Compound, Space group, Case, Method, Calculated VBM–CBM gap [eV]
Mg4Hg2SeTe5, #156, +1.6% uniaxial strain parallel to [11-20], GW (G0W0 from r2SCAN), 0.75